Simulation summary

r2SCAN+rVV10 gives an arsenic-on-manganese substitution in AlB2-type manganese diboride (1 out of 8) (remark: not the ground state) an average DOS within approximately ±0.4 eV of the Fermi level of 0.354 states/eV per atom, a degree of spin polarisation around EF of 43.94 %, a total spin magnetic moment of the cell of 22.64 μ_B and a largest atomic spin magnetic moment of 3.480 μ_B.
DFT-PBEsol predicts that Nb2ZrCr (space group Cmmm) has a lattice parameter along the a axis of 4.377 angstrom, a b of 4.438 angstrom, a c-axis length of 6.981 angstrom, a ρ_calc of 8.058 g/cm3, an average distance from each atom to its closest neighbor of 2.724 angstrom and a mean bond length at the Zr site for 8-fold coordination of 2.983 angstrom.
r2SCAN+SOC gives an indium-on-tin substitution (6-fold site) in CaSn2 (space group R-3m) (x_In = 25%) an average DOS within approximately ±0.4 eV of the Fermi level of 0.352 states/eV per atom.
LDA (VWN) gives a neutral hydrogen interstitial in TiCo2Al2 (space group I4/mmm) (calculated in a cell of 25 atoms) (remark: doubtful) a total spin magnetic moment of the cell of 12.64 μ_B.